DFT results

Formula & Symmetry & Functional & net magnetic moment μ [μB per atom] \\
\hline
Lu3Ir2Ge3 & Cmcm & DFT (PBE) & 0.00 \\